Calculated properties

When ordered Ta0.625Nb0.375C in R-3m is calculated with DFT-PBEsol, the V/N is 11.0 Å^3/atom.

We ran DFT-PBE on Cs4GaNbBr12 in R-3m (ε_[1-100] = +1%, uniaxial) and found that its unit-cell parameter a is 7.978 angstrom, its D_calc is 3.863 g cm⁻³, its mean NN distance is 2.808 angstrom, its distance from gallium to the closest atom in its first coordination shell is 2.596 angstrom, its d_max from Ga to its first coordination shell is 2.604 angstrom and its mean ε_trans is -0.280 %.

We ran PET-OMat-S (machine-learned potential) on LuGaPAs in Pmm2 ((010)-plane biaxial strain: +1.6%) and found that its V/N is 27.1 Å^3/atom.

We ran PBE+D3 on beta-Li3Sb and found that its lowest q = 0 optical phonon frequency ν_opt (minus sign if imaginary) is 186.9 1/cm.